Computed values

Task: estimate the ωB97X-D3(BJ) result for gaseous AlBr3(SMe2)⁺ (doublet, cation of: tribromo(dimethyl sulfide)aluminium).
Answer: maximum Br-Al-S angle 110 deg